Computed values

We ran LDA on the (110) surface plane of tetragonal Ti2AgCu (#99) (6.7-Å-thick slab) (remark: doubtful: it includes the strain energy of another functional's geometry) and found that its surface formation energy is 2.1 J/m^2. We ran PBE+D3(BJ) on a sheet of YNbSe4 (P2/m) (3 layers) and found that its N(E) within ~0.2 eV of EF is 0.186 states/eV per atom.